DFT results

compound & symmetry & system & functional & result \\
\hline
TiCr2Sc2O8 & No. 12 & - & r²SCAN & calculated VBM–CBM gap 1.94 eV \\
PdLi2 (11-20) surface & No. 191 & - & r²SCAN & specific surface energy 0.80 J/m2 \\
IrNiLaO6 & No. 1 & double counting: following, bands: pbesol, kelvin: 600 & PBEsol+DMFT at 600 K, paramagnetic & DMFT gap in the paramagnetic phase 0.0 eV; DMFT persistent local moment 1.54 Bohr magnetons; DMFT instantaneous local magnetic moment 1.722 Bohr magnetons \\
Al3AgAs2Se2 & No. 42 & - & r²SCAN & total magnetic moment per atom 0.00 μB/atom \\
SiAs4Te7 & P-3m1 & - & r2SCAN+rVV10 & ΔH_f 0.04 eV/atom \\
Al3BC & No. 194 & - & r²SCAN & elastic shear modulus 141 GPa; tensile modulus 324 GPa \\
Zr5S2 & No. 15 & - & r²SCAN & crystallographic density D_x 6.28 g/cm³; decomposition energy (negative if stable) 58 meV/atom; atomization energy per atom 5.92 eV/atom; density of states at the Fermi level 0.56 per eV per atom \\
Al3BN4 & No. 8 & - & r²SCAN & crystallographic density D_x 3.30 g/cm³; decomposition energy (negative if stable) 259 meV/atom; atomization energy per atom 5.82 eV/atom \\
Be2ZnTe3 & No. 9 & - & r2SCAN+rVV10 & ΔH_f -0.48 eV/atom \\
LiCdVF6 & P-31c & - & HSE06 & calculated direct band gap 3.70 eV; crystallographic density D_x 4.26 g/cm³; decomposition energy (negative if stable) -12 meV/atom \\
V2Zr3Ge3 & No. 193 & - & r²SCAN & r²SCAN-calculated μ_0M_s 0.00 T \\
chalcopyrite InAgS2 (211) surface & - & - & r²SCAN & specific surface energy 0.55 J/m2 \\
Mg2BN2Cl & No. 15 & - & r²SCAN & ΔH_f -1.38 eV/atom \\
Al2FeO4 & No. 74 & - & r2SCAN+U & maximum on-site magnetic moment 3.41 Bohr magnetons; μ_0M 0.00 T; E(lowest non-FM order) − E(FM) -33 meV per magnetic atom \\
spinel CdIn2O4 & Fd-3m & - & HSE06 & calculated direct band gap 2.65 eV \\
Y2CaTe4 & No. 10 & - & r²SCAN & total magnetic moment per atom 0.00 μB/atom \\